## Ca2MgInO (P4/mmm)
HSE12s results
density of states within about 0.4 eV of the Fermi energy: 0.239 states/eV per atom

## monoclinic VPt3S4Se4 (Pm), freestanding sheet, 1-layer slab
HSE06+D3 results
cleavage energy: 0.35 J/m2

## tetragonal ZrIr2In (P4/mmm), substitutional hafnium on the zirconium site, sublattice concentration 1/8
DFT-PBEsol results
ΔE_sub: -0.10 eV

## triclinic CaB2O4 (P1), neutral boron vacancy (3-fold site), 28-atom supercell
DFT-PBEsol results
total magnetization of the cell: 1 Bohr magnetons
largest local spin magnetic moment μ_spin: 0.617 Bohr magnetons

## trigonal Ag2RhBr6 (P-31m), freestanding sheet, 1-layer slab
mBEEF results
calculated bandgap: 0.00 eV

## rhombohedral WMoS3Te (R3m), neutral sulfur on the molybdenum site, relative to the pure elements, supercell of 24 atoms
DFT (r2SCAN) results
remark: doubtful: it includes the strain energy of another functional's geometry
formation energy E_f: 4.69 eV

## cubic VMoMn4 (F-43m)
DFT-PBEsol results
density of states within about 0.4 eV of the Fermi energy: 1.413 states/eV per atom

## orthorhombic CsNaHgS2 (Cmme), substitutional indium on the mercury site, sublattice concentration 1/6
MS0 results
calculated widest DOS gap near the Fermi level EF: 1.507 eV
calculated electronic gap between occupied and empty levels: 0.648 eV

## AgC4N3 (Ima2), sheet, 2 layers
r²SCAN+D3(BJ) results
hole effective mass (harmonic mean over directions): 4.953 m_e

## monoclinic Mg3CdZn4S8 (Cm), substitutional antimony on the magnesium site (site 2 of 3), sublattice concentration 1/6
DFT (r2SCAN) results
unit-cell edge length a: 26.94 angstrom
unit-cell parameter b: 3.915 angstrom
lattice parameter c: 6.828 angstrom
average distance from the dopant site to its 4 nearest neighbors: 2.746 angstrom
per-atom volume change ΔV/V0: 1.918 %

## rhombohedral CdIn4As4Se (R3m), (11-20) facet, 4.3 Å thin film
SOGGA results
VBM depth below vacuum: 5.09 eV

## monoclinic In4SnO8 (C2/m), neutral indium vacancy (4-fold site), 26-atom supercell
DFT (r2SCAN) results
total magnetization of the cell: 3 Bohr magnetons

## Y6Zn5Al (Cmmm), (010) surface, 7.5 Å film
hybrid DFT (HSE06) results
density of states within about 0.2 eV of the Fermi energy: 0.615 states/eV per atom

## rhombohedral CsBr3 (R-3m)
v2-sregTM results
calculated direct band gap: 2.527 eV

## tetragonal CuSiP2 (I-42d)
DFT (LDA) results
density of states within about 0.4 eV of the Fermi energy: 0.467 states/eV per atom

## InGaP2 (Cm), (010) surface, 10.0 Å film
hybrid DFT (HSE06) results
VBM depth below vacuum: 5.68 eV

## InAlAsSb (R3m), (11-20) surface, 8.6 Å film
DFT (r2SCAN) results
specific surface energy: 0.51 J/m2

## monoclinic In2AlN2P (Pm), substitutional selenium on the phosphorus site (next to 4 In), sublattice concentration 1/4
DFT (r2SCAN) results
density of states within about 0.4 eV of the Fermi energy: 0.138 states/eV per atom

## In2GaAlAs4 (Pm), P substituting for As (next to 1 Ga and 3 In), 1 in 16
hybrid DFT (HSE06) results
ΔE_sub: -0.07 eV

## Hf2SnGeO8 (Cmm2), P substituting for O (site 4 of 4), 1 in 32
DD-PBE0 results
calculated widest DOS gap near the Fermi level EF: 3.195 eV
calculated electronic gap between occupied and empty levels: 3.195 eV
total magnetization of the cell: 1 Bohr magnetons
largest local spin magnetic moment μ_spin: 0.492 Bohr magnetons

## trigonal CsRbMgCrH6 (P3m1)
r²SCANh results
magnetic moment: 0.20 μB/atom

## monoclinic K2Li2ZrTe4 (C2), substitutional yttrium on the zirconium site, sublattice concentration 1/4
r²SCAN+rVV10 results
remark: doubtful
total magnetization of the cell: 0.224 Bohr magnetons
largest local spin magnetic moment μ_spin: 0.043 Bohr magnetons

## Sc4ZrCu (P4/mmm), neutral Cu interstitial, 24-atom cell, from the pure elements
r²SCAN+rVV10 results
formation energy E_f: 0.62 eV

## tetragonal HfZr4N5 (I4/mmm), substitutional titanium on the zirconium site (site 1 of 2), 25% Ti doping
DFT (LDA) results
density of states within about 0.4 eV of the Fermi energy: 0.366 states/eV per atom